[r2SCAN+rVV10] rhombohedral Ir4Ni intermetallic (R-3m), (0001) slab, 10.7 Å film: work function Φ = 5.6 eV
[rVV10] 2H-molybdenum(IV) selenide, tin substituting for molybdenum, 1 in 8 (remark: doubtful: the moment doesn't fit the electron count, so bands are partly filled on this k-mesh): cell spin magnetic moment = 1.291 μB, largest atomic spin magnetic moment = 0.269 μB
[vdW-DF3-opt1] D022 titanium trialuminide, palladium substituting for aluminum (site 2 of 2), 1 in 27 (remark: doubtful: it includes the strain energy of another functional's geometry): energy of substitution = -0.2 eV
[r2SCAN] Mg7TiH16 (Fm-3m), neutral Mg vacancy (site 2 of 2), 24-atom cell, from the pure elements: energy of formation = 2.1 eV
[HSE06] monoclinic lead hafnium oxide (PbHfO3) (C2/m), (110) slab, 14.9 Å film: mean distance to the closest neighbouring atom = 2.083 angstrom, extent of the slab's atomic coordinates along the surface normal = 14.00 angstrom, minimum atomic pair distance r_min = 1.948 angstrom
[LDA] trigonal In3B3P5As (P3m1): near-Fermi-level density of states (DOS, window half-width ≈ 0.4 eV) = 0.141 states/eV per atom
[PBEsol] MnFePd3Ni3 (P4mm), neutral Ni-on-Mn antisite, 32-atom cell: near-Fermi-level density of states (DOS, window half-width ≈ 0.4 eV) = 0.907 states/eV per atom, DOS spin polarization near EF = -36.71 %, cell spin magnetic moment = 34.93 μB, largest atomic spin magnetic moment = 3.707 μB
[HSE06] cubic CaScZn4 intermetallic (F-43m), mercury substituting for zinc, 1 in 16: energy of substitution = -0.1 eV